Computed values

tetragonal GeO$_{2}$(100)/cubic GaN(100) | r²SCAN+rVV10 | work of separation (WoS): 3.36 J m⁻² | shortest nearest-neighbor distance across the interface: 1.82 Å | interface dipole Δ: -1.04 eV